Calculations on the breakup of the free negative ion YFCl2⁻ into YFCl⁻ and Cl fragments with ωB97M-V//ωB97X-D3(BJ) (remark: not checked against measurements) yield a reaction energy for dissociation at 0 K of 5.25 eV. With ωB97M-V//ωB97X-D3(BJ), we obtain for the breakup of the free negative ion VBr2⁻ into VBr⁻ and Br fragments (remark: not checked against measurements; a ground state's spin is unsure) a reaction energy for dissociation at 0 K of 4.55 eV. With ωB97M-V//ωB97X-D3(BJ), we obtain for removal of one neutral fluorine atom from SnFI3⁺ in vacuum to leave SnI3⁺ (remark: not checked against measurements) a reaction energy for dissociation at 0 K of 2.63 eV. With ωB97M-V//ωB97X-D3(BJ), we obtain for H⁻ formation from gas-phase SiH2ClBr⁻ by neutral loss of SiHClBr (remark: not checked against measurements) a reaction energy for dissociation at 0 K of 3.57 eV. With ωB97M-V//ωB97X-D3(BJ), we obtain for the gas-phase dissociation WBr⁺ → W⁺ + Br (remark: not checked against measurements; includes a large, rough spin-orbit shift) a reaction energy for dissociation at 0 K of 3.35 eV. With ωB97M-V//ωB97X-D3(BJ), we obtain for the gas-phase dissociation FeH2(CO)4⁺ (rearranged) → FeH(CO)4 + H⁺ (remark: not checked against measurements; a ground state's spin is unsure) a reaction energy for dissociation at 0 K of 8.68 eV. With ωB97M-V//ωB97X-D3(BJ), we obtain for the gas-phase dissociation CF3CF=CHF⁻ → CF3CFCH⁻ + F (parent molecule: (Z)-1,2,3,3,3-pentafluoropropene) (remark: not checked against measurements; the ion is twisted about the double bond; the ion is at best metastable) a reaction energy for dissociation at 0 K of 2.89 eV. With ωB97M-V//ωB97X-D3(BJ), we obtain for the gas-phase dissociation MoClBr3⁻ → MoBr3⁻ + Cl (remark: not checked against measurements) a reaction energy for dissociation at 0 K of 3.58 eV.